Computed values

Compound, Symmetry, Case, Method, Result
LaMn2O5 (lanthanum manganese oxide), Pbam, T/K = 600, r2SCAN+U, "lattice thermal conductivity (kL) 5.3 W/mK; isotopically pure lattice thermal conductivity 5.3 W/mK; lattice thermal conductivity at a crystallite size of 100 nm 3.7 W/mK; lattice thermal diffusivity αL 1.7 mm²/s; heat capacity at constant volume (Cv) 3.19 MJ/(m³ K); anharmonic linewidth/frequency (heat-capacity-weighted, %) 2.3"
Ca3PtO6 (calcium platinum oxide), R-3, -, r²SCAN, vibrational free energy at 50 K 60 meV/atom; vibrational free energy at 100 K 59 meV/atom; vibrational free energy at 200 K 50 meV/atom; vibrational free energy at 298 K 33 meV/atom; vibrational free energy at 600 K -56 meV/atom; vibrational free energy at 1000 K -230 meV/atom
BaGaON, Pca21, -, r²SCAN, na 2.129; refractive index nb (E ∥ b) 2.197; refractive index for polarisation parallel to the c-axis 2.164
BAsO3, P-1, -, r2SCAN+rVV10, mean on-site interatomic force constant (IFC) for B 605 N/m; mean on-site interatomic force constant (IFC) for As 388 N/m; mean on-site interatomic force constant (IFC) for O 348 N/m